Simulation summary

Crystal, Case, Functional, Remark, "Strain energy referenced to the fully relaxed, stress-free cell [meV per formula unit]", Mean in-plane stress (positive for tension) [GPa]
Ruddlesden-Popper Ba4Ti3O10, "(001) film at 0% biaxial strain, space group Fmm2", GGA-PBEsol, not checked against measurements, 0.3, 0.0